Computed values

Task: estimate the HSE06 on r2SCAN geometries result for an O atom (bonded to 3 In; 3.57 Å from the defect) at an O vacancy holding one H (charge -1; as H on metal; the missing O was bonded to 3 In; nearest metals In at 1.7 Å, In at 1.9 Å, In at 2.4 Å, Ga at 3.4 Å and In at 3.4 Å) in In-Ga-O in the amorphous phase (In:Ga at. ratio 1:1) (remark: such values missed their lab check; a learned potential made the glass; metals trap two of the electrons, and in HSE06 such forms are almost never as stable as charge +1).
Answer: nuclear quadrupole coupling constant C_Q of ¹⁷O 4.77 MHz

Q: What does LAK on r2SCAN geometries give for an O atom (neighbours Ga at 1.88 Å (which has 4 O), In at 2.07 Å (5 O), In at 2.12 Å (5 O); 2.76 Å from the defect) at an O vacancy holding one H (charge +1; as H on metal; the missing O was bonded to 2 Ga and 1 Zn; nearest metals Zn at 2.0 Å, Ga at 2.5 Å, Ga at 3.3 Å, In at 3.6 Å and In at 3.7 Å) in amorphous InGaZnO4 of low density (4.75 g/cm³) (remark: such values missed their lab check; a learned potential made the glass; includes a lasting rearrangement of the glass)?
A: The nuclear quadrupole coupling constant C_Q of ¹⁷O is 4.98 MHz and the η (EFG) is 0.52.